Simulation summary

A (110) slab of MoNb4 (around 10 Å thick, {310} surface in the parent cubic setting) was studied in HSEsol, where its calculated VBM–CBM gap equals 0.00 eV.
The (001) surface of AgPbAsS3 (P21/c) (10.9 Å film) was studied in HSE06, where its surface energy equals 0.22 J/m^2.
Ag3Au8(100) surface (C2/m, No. 12) (13.2-Å-thick slab) was studied in HISS, where its work function equals 4.75 eV.
Within LDA, SnTe5(100) surface (P2/m, No. 10) (11.0-Å-thick slab) is found to have a density of states within about 0.2 eV of the Fermi energy of 0.701 states/eV per atom.
Within r2SCAN, a substitutional B impurity at the C site (B_C) in ZnHgC4N4Se4 (I-4, No. 82) (on 1 of 8 sublattice sites) is found to have a lattice parameter along the a axis of 11.32 Å, a lattice parameter c of 4.869 Å, a mean dopant–nearest-neighbour distance of 1.286 Å and a relative variation of the volume per atom of 0.073 %.
A substitutional Al impurity at the Ge site (Al_Ge) (site 1 of 5) in GaTi4Ge7 (C2, No. 5) (on 1 of 28 sublattice sites) was studied in LDA (remark: doubtful: it includes the strain energy of another functional's geometry), where its ΔE_sub equals 0.09 eV.
Within r2SCAN, a substitutional Ni impurity at the Pd site (Ni_Pd) (site 1 of 3) in Ag4Pd5Pt (P4/mmm, No. 123) (on 1 of 20 sublattice sites) is found to have a ΔE_sub of 0.73 eV.
Within HSE03+SOC, ZnBaSe2 (P42/m, No. 84) is found to have a calculated lowest direct bandgap of 2.655 eV.
LiCsTeBr2Cl4 (C2, No. 5) was studied in BLYP+D3(BJ), where its conduction-band effective mass equals 1.36 m_0.
Within r2SCAN+SOC, a neutral N vacancy (V_N) (next to 2 Mo and 4 W) in Mo3WN2 (P-4m2, No. 115) (24 atoms/cell) is found to have a density of states within about 0.4 eV of the Fermi energy of 0.578 states/eV per atom.
Y7Pt2Se2 (Imm2) was studied in PBEsol, where its density of states within about 0.4 eV of the Fermi energy equals 0.840 states/eV per atom.
A neutral interstitial Na atom (Na_i) in cubic spinel cadmium indate (28 atoms/cell) was studied in PBEsol, where its maximum change in position of a host atom equals 1.326 Å.
InPt2Pu2 (P4/mbm, No. 127) was studied in WC (remark: not the ground state), where its net magnetic moment μ equals 2.07 Bohr magnetons per atom.
Within PBEsol, PbSnSc6S (P3m1, No. 156) is found to have an E_form of -0.75 eV/atom.
Within HSE12s, FeTi5N6(010) surface (C2/m, No. 12) (13.4-Å-thick slab) (remark: not the ground state) is found to have a net magnetic moment μ of 0.31 Bohr magnetons per atom.
Within SevenNet-0 (machine-learned potential), Pt5NiFe (Imm2, No. 44) is found to have an E_form of -0.04 eV/atom.